Calculated properties

The V_N defect in Ga₃AlN₄ (Cm, No. 8) (site 2a at 0.44 0 0.77) was studied in r2SCAN with HSE06 band edges, where its emission linewidth at 300 K for hole capture by the 0 charge state equals 0.50 eV.

Within r2SCAN with HSE06 band edges, V on Zn's site in ZnInGaO4 (R3m) (remark: further charges may be stable) is found to have an emission linewidth at 300 K for hole capture by the +2 charge state of 0.68 eV.

Within r2SCAN+rVV10 with HSE06 band edges, the Si_Ga defect in Cu₂Ga₂Te₃S (C2, No. 5) is found to have an emission linewidth at 300 K for hole capture by the 0 charge state of 0.32 eV.

O vacancy in 2H-CuScO2 (P63/mmc) was studied in r2SCAN with HSE06 band edges (remark: further charges may be stable), where its emission linewidth at 300 K for electron capture by the +1 charge state equals 0.43 eV.

Within r2SCAN with HSE06 band edges, the S_B defect in CaB₄S₇ (Pmn2₁, No. 31) (site 4b at 0.12 0.67 0.37) (remark: further charges may be stable) is found to have an emission linewidth at 300 K for electron capture by the 0 charge state of 0.49 eV.

The V_Lu defect in Na₂LuMoO₄(PO₄) (Ibca, No. 73) was studied in r2SCAN with HSE06 band edges (remark: further charges may be stable), where its emission linewidth at 300 K for electron capture by the -2 charge state equals 0.77 eV.

Co on Hf's site in Hf3ZrO8 (I-42m) (site 4d at 0 0.5 0.25) was studied in HSE (remark: further charges may be stable), where its emission linewidth at 300 K for electron capture by the -1 charge state equals 0.72 eV.

Interstitial Ca in β-Ca2SiO4 (P21/c) was studied in r2SCAN with HSE06 band edges, where its emission linewidth at 300 K for hole capture by the 0 charge state equals 0.98 eV.

The F_O defect in Ca₅Ge₃O₁₁ (P-1, No. 2) (site 2i at 0.29 0.99 0.1) was studied in r2SCAN with HSE06 band edges, where its emission linewidth at 300 K for hole capture by the -1 charge state equals 0.76 eV.

The Ge_P defect in β-zinc diphosphide (site 4e at 0.08 0.74 0.89) was studied in DD-RSH-CAM, where its emission linewidth at 300 K for hole capture by the -1 charge state equals 0.24 eV.

The Al_Zr defect in Pb₂ZrTiO₆ (PZT 50/50) (P4mm, No. 99) was studied in r2SCAN with HSE06 band edges, where its emission linewidth at 300 K for electron capture by the 0 charge state equals 0.58 eV.

The W_Nb defect in Sc₁₁Nb₃O₂₄ (P1, No. 1) (site 1a at 0.51 0.32 0.65) was studied in r2SCAN with HSE06 band edges (remark: further charges may be stable), where its emission linewidth at 300 K for hole capture by the 0 charge state equals 0.68 eV.

Within r2SCAN with HSE06 band edges, the Cl_F defect in 6H-rubidium magnesium fluoride (site 6h at 0.52 0.04 0.25) is found to have an emission linewidth at 300 K for electron capture by the +1 charge state of 0.74 eV.

The V_Al defect in Al₂CS (I-42d, No. 122) was studied in r2SCAN with HSE06 band edges (remark: further charges may be stable), where its emission linewidth at 300 K for electron capture by the +2 charge state equals 0.42 eV.

The Ga_Ti defect in RbTi₂Br₉ (P2/c, No. 13) was studied in r2SCAN+rVV10 with HSE06 band edges, where its emission linewidth at 300 K for electron capture by the 0 charge state equals 0.51 eV.

The P_N defect in MgCN₂ (magnesium cyanamide) (P6₃/mmc, No. 194) was studied in r2SCAN with HSE06 band edges (remark: further charges may be stable), where its emission linewidth at 300 K for electron capture by the +1 charge state equals 0.65 eV.

N on Se's site in CuZn2AlSe4 (I-42m) was studied in r2SCAN with HSE06 band edges (remark: further charges may be stable), where its emission linewidth at 300 K for electron capture by the 0 charge state equals 0.26 eV.

The P_In defect in InP (indium phosphide) was studied in r2SCAN+rVV10 with HSE06 band edges, where its emission linewidth at 300 K for hole capture by the +1 charge state equals 0.30 eV.

The K_Ba defect in Ba₂MgMoO₆ (Fm-3m, No. 225) was studied in r2SCAN with HSE06 band edges, where its emission linewidth at 300 K for electron capture by the 0 charge state equals 0.66 eV.

The Zr_Zn defect in ZnSe (zinc selenide) was studied in HSE (remark: further charges may be stable), where its emission linewidth at 300 K for hole capture by the +1 charge state equals 0.33 eV.

Se vacancy in Ge4Se3S (P-1) (site 2i at 0.3 0.3 0.35) was studied in r2SCAN+rVV10 with HSE06 band edges (remark: further charges may be stable), where its emission linewidth at 300 K for electron capture by the +2 charge state equals 0.30 eV.

The Sr_In defect in Sr₂In₂O₅ (C2/m, No. 12) was studied in r2SCAN with HSE06 band edges (remark: further charges may be stable), where its emission linewidth at 300 K for electron capture by the 0 charge state equals 0.64 eV.

Within r2SCAN with HSE06 band edges, the O_N defect in Mg₃WN₄ (Pmn2₁, No. 31) (site 2a at 0 0.14 0.6) is found to have an emission linewidth at 300 K for hole capture by the 0 charge state of 0.65 eV.

Within r2SCAN with HSE06 band edges, the Coᵢ defect in WO₃ (tungsten trioxide) (P2₁/c, No. 14) (remark: further charges may be stable) is found to have an emission linewidth at 300 K for electron capture by the +3 charge state of 0.57 eV.

C on P's site in BaP8 (P-1) (site 2i at 0.1 0.73 0.96) was studied in r2SCAN with HSE06 band edges, where its emission linewidth at 300 K for electron capture by the 0 charge state equals 0.27 eV.

Within r2SCAN+rVV10 with HSE06 band edges, the As_S defect in BaS₂ (barium disulfide) (C2/c, No. 15) is found to have an emission linewidth at 300 K for hole capture by the -1 charge state of 0.39 eV.

The Zr_Sc defect in Sc₃Ga₅O₁₂ (Ia-3d, No. 230) was studied in r2SCAN with HSE06 band edges (remark: further charges may be stable), where its emission linewidth at 300 K for hole capture by the 0 charge state equals 0.60 eV.

The W_Sb defect in K₃Cd₂SbO₆ (C2/m, No. 12) was studied in r2SCAN with HSE06 band edges (remark: further charges may be stable), where its emission linewidth at 300 K for hole capture by the 0 charge state equals 0.58 eV.

The V_Zn defect in defect chalcopyrite zinc gallium selenide was studied in r2SCAN with HSE06 band edges, where its emission linewidth at 300 K for electron capture by the -1 charge state equals 0.31 eV.

Within r2SCAN with HSE06 band edges, the F_O defect in La₂W₂O₉ (P-1, No. 2) (site 2i at 0.23 0.82 0.09) (remark: further charges may be stable) is found to have an emission linewidth at 300 K for hole capture by the 0 charge state of 0.68 eV.

Within r2SCAN with HSE06 band edges, the Tm_Mg defect in Mg₂OSe (Pmmn, No. 59) (site 2a at 0.25 0.25 0.17) (remark: further charges may be stable) is found to have an emission linewidth at 300 K for hole capture by the 0 charge state of 0.39 eV.

Within r2SCAN with HSE06 band edges, Pm on Cu's site in BaCuSF (P4/nmm) (remark: further charges may be stable) is found to have an emission linewidth at 300 K for hole capture by the +1 charge state of 0.35 eV.